A (0001) slab of ordered W₀.₂₅Mo₀.₇₅SeS in P3m1, No. 156 (top layer Se, then Mo, Se, Se, Mo, Se, S and W, from the bulk band edges) was studied in r²SCAN+rVV10, where its electron affinity equals 4.66 eV.

Within r²SCAN with HSE06 band edges, C(N) in MgSnN₂ in Pna2₁, No. 33 (site 4a at 0.08 0.62 0.38, in equilibrium with the phases into which the crystal would decompose) is found to have a formation energy with the Fermi level at midgap of 4.27 eV.

PdO2 in R-3m was studied in r²SCAN+rVV10, where its exfoliation energy equals 13.3 meV/Å², its E_exf equals 35 meV per atom, its exfoliation energy E_exf referenced to a more stable stacking sequence equals 26.6 meV/Å² and its monolayer E_vac − E_VBM equals 7.93 eV.

Cl(S) in NbS₃ in P2₁/c, No. 14 (site 4e at 0.13 0.07 0.92, in the growth that favours it most) was studied in r²SCAN+rVV10 with HSE06 band edges, where its defect formation energy ΔHD,q (q = +1, EF = EV) equals 0.74 eV, its defect formation energy ΔHD,q (q = 0, EF = EV) equals 1.13 eV and its defect formation energy ΔHD,q (q = -1, EF = EV) equals 1.80 eV.

Within hybrid DFT (HSE06), a (110) slab of ordered CuAlTe₁.₅S₀.₅ in C2, No. 5 (top layer Te, then Al, from the bulk band edges) is found to have an electron affinity of 3.71 eV.

A disordered solid solution of ZnSn(Sb₀.₈₉₆As₀.₁₀₄)₂ in I-42d, No. 122 was studied in hybrid DFT (HSE06), where its Eg to the CB edge at the BZ-boundary k-point (0.5, 0.5, 0) equals 0.76 eV.

Li(In) in ZnInGaO₄ in R3m, No. 160 was studied in r²SCAN with HSE06 band edges, where its number of unpaired electrons in the +1 charge state equals 1, its number of unpaired electrons in the 0 charge state equals 0.00, its number of unpaired electrons in the -1 charge state equals 1 and its number of unpaired electrons in the -2 charge state equals 0.00.

Within DFT (r2SCAN), a (100) slab of ZrCuSiP in P4/nmm, No. 129 (top layer ZrCuSiP, then ZrCuSiP) is found to have an outward displacement of the outermost Zr atoms relative to the slab centre of -0.20 Å, an outward displacement of the outermost Cu atoms relative to the slab centre of -0.12 Å, an outward displacement of the outermost Si atoms relative to the slab centre of -0.06 Å and an outward displacement of the outermost P atoms relative to the slab centre of 0.09 Å.

He interstitial migration in zinc blende GaAs (neutral charge state) was studied in hybrid DFT (HSE06), where its migration energy for three-dimensional diffusion equals 0.67 eV.

Within r²SCAN with HSE06 band edges, C on N's site in ZnGaON in Pca21 is found to have a luminescence band width at 300 K for capture of a hole by the defect with charge -1 of 0.42 eV.

Within DFT (r2SCAN), a (110) slab of HfV₂Ga₄ in I4/mmm, No. 139 (top layer HfGa₂, then Ga) is found to have an electron work function of 4.06 eV.

N on Se's site in AgCuAl2Se4 in I-42m was studied in hybrid DFT (HSE06) (remark: further charges may be stable), where its acceptor ionization energy (0/-1) equals 0.30 eV and its trap depth Ec − Et (0/-1) equals 1.44 eV.